| crystal | symmetry | system | theory | ¹⁷O hyperfine coupling (A_xx + A_yy + A_zz)/3 [MHz] | uniaxial hyperfine constant b of the oxygen-17 nucleus (A∥ = a + 2b) [MHz] | C_Q(¹⁷O) [MHz] | local spin population from Voronoi analysis [electrons] |
|---|---|---|---|---|---|---|---|
| alpha-Al2O3 | R-3c | interstitial Cu next to a N-on-O substitution (Cu_i–N_O), charge +1, spin 1/2, about C1 symmetry, nucleus: O with 4 Al at 1.89 to 2.12 Å and 1 Cu at 2.04 Å, 2.04 Å from the atom with the most spin | DD-PBE0 on HSE06 geometries | -15.7 | -6.55 | 2.32 | 0.029 |